DFT results

H<sub>2</sub>O* dissociation to OH* and H* on Ir(111) with 1.9 preadsorbed methylcyclopentadienyl groups per nm², 1.61 nm² surface supercell | r2SCAN+rVV10//rev-vdW-DF2 (remark: the same calculation in rev-vdW-DF2 missed its lab check on clean surfaces' barriers; any barrier to entering the layer is left out) | saddle-point energy with respect to the gaseous reactant: 0.17 eV